Computed values

- CuGaTe2 in P3m1, No. 156: HSE06 (remark: doubtful: the average over energy may be far from the value at the Fermi level itself, and can even change the other way) density of states N(E) averaged over approximately E_F ± 0.4 eV 0.087 states/eV per atom